First-principles data

a shorted FeCAP made of (001)-oriented Pca21 Hf0.5Zr0.5O2 and Mo(110) electrodes (single-domain ordered alloy film of 8 cation planes at a biaxial strain of +1%, atomically sharp contacts to bcc molybdenum strained to match it, polarization with respect to the cubic fluorite phase) was studied in TASK on r²SCAN+rVV10 geometries (remark: the same calculation in r2SCAN+rVV10 missed its lab check; includes any change in the interface's bonding), where its change in the electron barrier on polarization switching (pointing away from the electrode minus toward it) equals 0.42 eV.